MoTaTe4, nanosheet / GGA-PBE / density of states within about 0.2 eV of the Fermi energy 0.725 states/eV per atom
hexagonal ordered Al3Si0.5Ge0.5 (P-6m2), uniaxial [1-100] strain of -1.5% / LAK (remark: doubtful: the k-mesh, or the interpolation on it, may be too coarse) / density of states within about 0.2 eV of the Fermi energy 0.435 states/eV per atom
LiCoO2 (P4/mmm) / rSCAN / density of states within about 0.2 eV of the Fermi energy 0.388 states/eV per atom / average electron speed at the Fermi level 3.945 10⁵ m/s / spin polarization around the Fermi energy -25.69 % / maximum site-projected spin moment 2.535 μ_B / relative energy vs. the R-3m polymorph 229.9 meV atom⁻¹
orthorhombic ordered Ta0.5Nb0.5As0.5P0.5 (Pmm2), (001) plane strained biaxially by +1.5%, remaining dimensions unchanged / revTPSS (remark: doubtful) / density of states within about 0.2 eV of the Fermi energy 0.104 states/eV per atom
tetragonal CdSSeSn (P4/mmm), lattice fixed to that of PbSnSSe / GGA-PBE / density of states within about 0.2 eV of the Fermi energy 0.186 states/eV per atom / average electron speed at the Fermi level 6.482 10⁵ m/s
HfAgGa2 (P4/mmm), +3% biaxial strain in the (001) plane, other dimensions held / GGA-PBE / density of states within about 0.2 eV of the Fermi energy 0.361 states/eV per atom / average electron speed at the Fermi level 6.641 10⁵ m/s / E_strain 20.79 meV atom⁻¹ / avg. in-plane stress (+ = tension) 5.996 GPa
hexagonal C2MoSi (P63mc) / r2SCAN+D3(BJ) / density of states within about 0.2 eV of the Fermi energy 0.304 states/eV per atom
Ru2AuGa (P4/mmm) / LAK / density of states within about 0.2 eV of the Fermi energy 1.261 states/eV per atom / average electron speed at the Fermi level 3.191 10⁵ m/s
tantalum dioxide, nanosheet / r2SCAN+SOC / density of states within about 0.2 eV of the Fermi energy 0.841 states/eV per atom
tetragonal MoN2V (P4/mmm), external pressure of 10 GPa / GGA-PBEsol (remark: doubtful) / density of states within about 0.2 eV of the Fermi energy 0.718 states/eV per atom
tetragonal CHfNNb (P4/mmm) / r²SCAN / density of states within about 0.2 eV of the Fermi energy 0.351 states/eV per atom / average electron speed at the Fermi level 8.032 10⁵ m/s
orthorhombic Cl4CuFe (Cmmm) / GGA-PBE / density of states within about 0.2 eV of the Fermi energy 0.645 states/eV per atom / spin polarization around the Fermi energy -7.95 % / maximum site-projected spin moment 3.794 μ_B
cubic platinum dialuminide (Fm-3m), lattice fixed to that of PtIn2 / GGA-PBE / density of states within about 0.2 eV of the Fermi energy 0.474 states/eV per atom / average electron speed at the Fermi level 9.060 10⁵ m/s / Voigt–Reuss–Hill shear modulus 27.14 GPa / polycrystalline Young's modulus (Hill) 61.18 GPa / second-order elastic constant C11 57.21 GPa / second-order elastic constant C12 12.41 GPa
orthorhombic ruthenium diboride / DFT-LDA / density of states within about 0.2 eV of the Fermi energy 0.213 states/eV per atom
HfZrRu3N5 (Imm2) / GGA-PBE / density of states within about 0.2 eV of the Fermi energy 0.492 states/eV per atom
tetragonal C2Co6MgTi (P4/mmm), +2% [100] uniaxial strain, lateral dimensions fixed / GGA-PBEsol (remark: doubtful: the average over energy may be far from the value at the Fermi level itself, and can even change the other way) / density of states within about 0.2 eV of the Fermi energy 0.460 states/eV per atom
NbWCo4 (F-43m) / r²SCAN / density of states within about 0.2 eV of the Fermi energy 1.028 states/eV per atom / spin polarization around the Fermi energy -15.72 % / maximum site-projected spin moment 1.553 μ_B
rock-salt TiN (Fm-3m) / r²SCAN / density of states within about 0.2 eV of the Fermi energy 0.411 states/eV per atom / average electron speed at the Fermi level 7.249 10⁵ m/s
hexagonal ordered Cr2Ga0.5In0.5C (P-6m2) / RPBE / density of states within about 0.2 eV of the Fermi energy 0.925 states/eV per atom
WSiC2 (P63mc), -4.5% uniaxial strain along [0001] / DFT-LDA / density of states within about 0.2 eV of the Fermi energy 0.474 states/eV per atom
orthorhombic Ir5Ru3 (Amm2), (001) plane strained biaxially by +2.4%, remaining dimensions unchanged / LAK (remark: doubtful: the k-mesh, or the interpolation on it, may be too coarse) / density of states within about 0.2 eV of the Fermi energy 1.027 states/eV per atom
cubic AgAlLi2 (F-43m) / r²SCAN / density of states within about 0.2 eV of the Fermi energy 0.307 states/eV per atom / average electron speed at the Fermi level 10.49 10⁵ m/s
Si7C (P-43m), -1.6% biaxial strain in the (111) plane / GFN1-xTB (tight binding) / density of states within about 0.2 eV of the Fermi energy 0.151 states/eV per atom / E_strain 6.833 meV atom⁻¹ / avg. in-plane stress (+ = tension) -3.597 GPa
epsilon-Cu3Sn (Pmmn), uniaxial [001] strain of -2% / BLYP / density of states within about 0.2 eV of the Fermi energy 0.282 states/eV per atom / E_strain 1.115 meV atom⁻¹ / uniaxial stress (+ tensile, − compressive) -1.125 GPa